triclinic MnZnF4 (No. 2) by PET-OMat-S (machine-learned potential) (remark: not the ground state) → isotropic aggregate VS 2.567 km s⁻¹, θD from elastic constants 367.5 K